skutterudite Fe4CeP12 | DFT-r2SCAN | wavenumber of the highest-lying longitudinal polar phonon 442 cm-1
K2C6O4Br2·2H2O (space group P21/c) | r2SCAN and r2SCAN+rVV10 | wavenumber of the highest-lying longitudinal polar phonon 3685 cm-1